First-principles data

A Pt dopant on a Cu site (Pt_Cu) in tetragonal Ag1 Al6 Cu1 [No. 123] (1 in 4) was studied in DFT-LDA, where its N(E) within ~0.4 eV of E_F equals 0.354 states/eV per atom.
Within revPBE+D3(BJ), the (110) facet of monoclinic As1 S2 Sb2 [No. 12] (14.7 Å film) is found to have an E_vac − E_CBM of 4.82 eV.
Within MACE-MPA-0 (machine-learned potential), neutral H at an interstitial site (H_i) in tetragonal Mg3 Mn1 Te4 [No. 115] (32-atom cell, from the pure elements) is found to have an E_f of 0.57 eV.
NaFeAs [P4/nmm] was studied in PET-MAD-S 1.6 (machine-learned potential), where its volume equals 17.3 Å3/atom.
Within DFT (PBEsol), Cd substituting for Tl in Tl2BiSbTe4 [P-1] (1 in 8) is found to have a substitution energy of 0.58 eV.
The (100) facet of orthorhombic B4 Cr3 [No. 71] (7.3 Å film) was studied in DFT (PBE) (remark: doubtful), where its calculated band-gap energy equals 0.00 eV. In experiments on bulk B4 Cr3 (Immm), the band gap is 0 eV (metallic, no gap).
monoclinic B5 N8 Sc3 [No. 8] was studied in DFT (PBEsol), where its ΔE_f equals -1.16 eV per atom.
Within DFT (r2SCAN), zinc blende SiGe is found to have a volume of 21.3 Å3/atom.